Simulation summary

According to DFT (LDA), Zn-Hf co-doped wurtzite Al0.75Sc0.25N with 4.17% Zn and 4.17% Hf on the cation sites (stress-free, one quasi-random Al32Sc12Hf2Zn2N48 cell, single domain) (remark: not checked against measurements) has an elastic constant C11 of 312 GPa, an elastic constant C12 of 155 GPa, an elastic constant C13 of 139 GPa, an elastic constant C33 of 211 GPa and an elastic constant C44 of 96 GPa.